Q: What does r2SCAN+rVV10//rev-vdW-DF2 give for the reaction N(CH<sub>3</sub>)<sub>2</sub>* + O* → CH<sub>3</sub>NCH<sub>2</sub>* + OH* on the Ru(0001) surface (remark: the same calculation in rev-vdW-DF2 missed its lab check)?
A: The E<sub>a</sub> relative to separately adsorbed reactants is 1.44 eV.

Task: estimate the ωB97M-V without VV10//ωB97X-D3(BJ) result for gaseous AlMe(SH) (name: methyl(sulfanyl)aluminium) (remark: not checked against measurements).
Answer: rotationally averaged electronic polarisability in the static limit 11.2 Å3

Task: estimate the transition-state theory on r2SCAN+rVV10 result for the reaction BuCHCH2 → C6H11* + H* (by C-H scission; BuCHCH2 = 1-hexene) on bare Mo(110) (1.12 nm² cell, gas at 10 Pa) (remark: this method missed its lab check on sticking probabilities).
Answer: Arrhenius activation energy of the surface reaction starting from the adsorbed state at 250 °C 0.34 eV, log10(A / s⁻¹) for the reaction from the adsorbed state at 250 °C 13.1, log k (base 10, k in s⁻¹) for the surface reaction from the adsorbed state at 250 °C 9.8, log10 of the rate constant of the reverse reaction in s⁻¹ at 250 °C 3.0 and log10 of the reactive sticking coefficient at 250 °C 0.0

Task: estimate the transition-state theory on ωB97M-V//r2SCAN+rVV10 result for the reaction SiH2Cl2(g) + H* → SiH2Cl* + HCl(g) (exchange with a surface group; the two bonds swap partners) at a surface Si atom at a step's edge on H-covered 4H-SiC(000-1) with bilayer steps (2.62 nm² cell) (remark: not checked against measurements; a higher saddle may lie on the way).
Answer: decadic logarithm of the rate per available site in 1/s, from the gas phase over the barrier, at 1 Torr and 1100 °C -6.3, decadic logarithm of the rate per available site in 1/s, from the gas phase over the barrier, at 1 Torr and 1350 °C -4.8, decadic logarithm of the rate per available site in 1/s, from the gas phase over the barrier, at 1 Torr and 1600 °C -3.7, log10 k (s⁻¹) for barrier crossing from the adsorbed state, 1100 °C 2.4 and log10 k (s⁻¹) for barrier crossing from the adsorbed state, 1350 °C 4.0

Q: What does r2SCAN give for the (120) twin interface in monoclinic HfO<sub>2</sub> (remark: from thin grains and few k-points, so it can be tenths of an eV off; a lower structure may exist)?
A: The highest occupied level minus bulk valence band maximum is -0.07 eV and the energy of the lowest empty state relative to the bulk conduction-band edge is -0.11 eV.

Task: estimate the scalar-relativistic LDA result for an isolated neutral Zn–Kr atom pair (lowest electronic state found, head-on collision, by centre-of-mass energy) (remark: not checked against measurements).
Answer: minimum internuclear distance at a collision energy of 1000 eV 0.595 Å and minimum internuclear distance at a collision energy of 3000 eV 0.4134 Å

Task: estimate the transition-state theory on HSE06-D3(BJ)//r2SCAN+rVV10 result for the reaction O-InMe2* + NH3 → O-InMe(NH2)* + CH4 (co-reactant's ligand exchange; following O-H* + InMe3 → O-InMe2* + CH4; the grafted In is bonded to one O and one OH of the surface) on α-cristobalite SiO<sub>2</sub>(101) surface with a single-silanol density of 4.9 nm⁻² (1.63 nm² cell) (remark: r2SCAN+rVV10 missed its lab check on barriers).
Answer: decadic logarithm of the rate per available site in 1/s, from the gas phase over the barrier, at 1 Torr and 200 °C -1.3, decadic logarithm of the rate per available site in 1/s, from the gas phase over the barrier, at 1 Torr and 300 °C -0.7, decadic logarithm of the rate per available site in 1/s, from the gas phase over the barrier, at 1 Torr and 400 °C -0.2, log10 k (s⁻¹) for barrier crossing from the adsorbed state, 100 °C -3.3, log10 k (s⁻¹) for barrier crossing from the adsorbed state, 200 °C -0.1 and log10 k (s⁻¹) for barrier crossing from the adsorbed state, 300 °C 1.9

Task: estimate the r2SCAN+rVV10//rev-vdW-DF2 result for acac* + CH<sub>3</sub>OH* → Hacac* + CH<sub>3</sub>O* on Ir(211) (Hacac: acetylacetone (enol), acac: acetylacetonate) (remark: the same calculation in rev-vdW-DF2 missed its lab check).
Answer: E<sub>a</sub> relative to separately adsorbed reactants 0.65 eV